DFT results

Calculations on the (011) surface of MgCrO4 [Cmcm] (ending in 4 O over Cr) with DFT-r2SCAN yield a surface energy of 0.55 J/m2.
With DFT-r2SCAN, we obtain for the (001) surface of RbCaFe4As4 [P4/mmm] (ending in half a plane of Rb over As) a surface energy of 0.37 J/m2.
With DFT-r2SCAN, we obtain for the BaAl2O7B2(01-12) surface [R32, #155] (terminated by B over O) a surface energy of 1.40 J/m2.
Calculations on the Rh2RuCoLa8(001) surface [P2/m, #10] (terminated by a half-occupied layer of Rh over 2 La) with DFT-r2SCAN yield a surface energy of 0.95 J/m2.
Calculations on the Mg4P6N12S(100) surface [I-43m, #217] (terminated by a half-occupied layer of P over 2 Mg) with DFT-r2SCAN yield a surface energy of 2.07 J/m2.
With DFT-r2SCAN, we obtain for the Cr2Na2O7(011) surface [P-1, #2] (terminated by O over O and 2 O) a surface energy of 0.25 J/m2.
Calculations on the Ca2Se3O8(001) surface [P-1, #2] (terminated by O over SeO) with DFT-r2SCAN yield a surface energy of 0.37 J/m2.
With DFT-r2SCAN, we obtain for the cubic Laves phase W2Zr(110) surface (terminated by a half-occupied layer of W over ZrW) a surface energy of 3.20 J/m2.
Calculations on the FeReP(210) surface [Pnma, #62] (terminated by P over Re) with DFT-r2SCAN yield a surface energy of 2.41 J/m2.
Calculations on the Sn4Cu4Dy3(100) surface [Immm, #71] (terminated by Sn4Cu4Dy3 over Sn4Cu4Dy3) with DFT-r2SCAN yield a surface energy of 1.40 J/m2.
Calculations on the ThTe2I2(001) surface [C2/m, #12] (terminated by Te over 2 I) with r2SCAN+rVV10 yield a surface energy of 0.12 J/m2.
Calculations on the IrPtSr2O6(100) surface [C2/m, #12] (terminated by Sr over O) with DFT-r2SCAN yield a surface energy of 1.30 J/m2.
Calculations on the (331) surface of NdPt2 [Fd-3m] (ending in half a plane of Pt over Nd) with DFT-r2SCAN yield a surface energy of 1.51 J/m2.
With DFT-r2SCAN, we obtain for the PrHF10B2(001) surface [P21/m, #11] (terminated by a half-occupied layer of F over F) a surface energy of 0.59 J/m2.
Calculations on the (110) surface of FeCo3Ga2 [P4/mmm] (ending in FeCo3Ga2 over FeCo3Ga2) with DFT-r2SCAN yield a surface energy of 1.87 J/m2.
With DFT-r2SCAN, we obtain for the CrB-type GaSc(010) surface (terminated by Sc over Ga) a surface energy of 0.98 J/m2.
Calculations on the MnBa3Sb2O9(021) surface [C2/c, #15] (terminated by BaO over a half-occupied layer of Mn and Ba2O6) with r2SCAN+U yield a surface energy of 0.98 J/m2.
With DFT-r2SCAN, we obtain for the Ir3NiTi4(114) surface [I4/mmm, #139] (terminated by Ir3NiTi4 over Ir3NiTi4) a surface energy of 1.76 J/m2.
Calculations on the Sn4Mn4La3(011) surface [Immm, #71] (terminated by La over Mn, Sn, Sn and Mn) with DFT-r2SCAN yield a surface energy of 0.90 J/m2.
Calculations on the BaTe2F10(20-1) surface [C2/c, #15] (terminated by 2 F over F) with r2SCAN+rVV10 yield a surface energy of 0.31 J/m2.
Calculations on the PdUGe(101) surface [Pnma, #62] (terminated by U2PdGe over PdGe) with DFT-r2SCAN yield a surface energy of 1.21 J/m2.
Experimentally, Zr (α (hcp), P63/mmc) has a mean surface energy of 1.9 J/m². Calculations on the β-Zr(310) surface (terminated by Zr over Zr) with DFT-r2SCAN yield a surface energy of 1.58 J/m2.
Calculations on the (10-10) surface of SrBiTaO6 [P-31c] (ending in Bi (out of BiTa) over half a plane of O, half a plane of O, Ta (out of BiTa) and Sr2O4) with DFT-r2SCAN yield a surface energy of 1.23 J/m2.
With DFT-r2SCAN, we obtain for the Zn2Lu(001) surface [Imma, #74] (terminated by 2 Zn over Lu) a surface energy of 1.62 J/m2.
With r2SCAN+rVV10, we obtain for the β-CuI(11-20) surface [P63mc, #186] (terminated by CuI over CuI) a surface energy of 0.26 J/m2.
Calculations on the (111) surface of Ni8N [Fm-3m] (ending in half a plane of N over 4 Ni) with DFT-r2SCAN yield a surface energy of 1.91 J/m2.
Calculations on the ordered InSb0.5P0.5(110) surface [I-42d, #122] (terminated by In over SbP) with r2SCAN+rVV10 yield a surface energy of 0.67 J/m2.
With DFT-r2SCAN, we obtain for the Mn2ErSi2(103) surface [I4/mmm, #139] (terminated by Mn over Si) a surface energy of 1.61 J/m2.
Calculations on the Sr3SiO5(101) surface [P4/ncc, #130] (terminated by a half-occupied layer of O over O) with DFT-r2SCAN yield a surface energy of 1.00 J/m2.
With DFT-r2SCAN, we obtain for the RuLaGe(001) surface [P4/nmm, #129] (terminated by La over Ge) a surface energy of 0.42 J/m2.
Calculations on the WCrF6(01-12) surface [R-3, #148] (terminated by F over 2 F) with r2SCAN+U yield a surface energy of 0.72 J/m2.
With r2SCAN+U, we obtain for the UCoBa2O6(110) surface [Fm-3m, #225] (terminated by a half-occupied layer of O over Ba2CoUO2) a surface energy of 0.90 J/m2.